We ran LAK on r²SCAN geometries on a metal with a share of the trapped electrons at an O vacancy holding one H (charge -1; with two electrons trapped on metals) in amorphous 3:1:2 indium-gallium-zinc oxide (remark: such values missed their lab check; a learned potential made the glass; most sites may ionize in a larger cell; some sites aren't minima in HSE06; most sites are probably less stable than at charge +1) and found that its mean absolute ⁷¹Ga NQCC (C_Q) across 6 sites where that atom is Ga is 18.8 MHz, its lowest gallium-71 quadrupolar coupling magnitude C_Q across 6 sites where the atom is gallium is 14.5 MHz, its largest absolute ⁷¹Ga NQCC (C_Q) across 6 sites where that atom is Ga is 24.0 MHz and its 1σ dispersion of the absolute quadrupole coupling constant C_Q of gallium-71 over 6 sites occupied by gallium is 3.2 MHz.